Within DFT-PBEsol, Nb4Ni in Fmmm is found to have a Debye temperature from elastic constants of 339.4 K.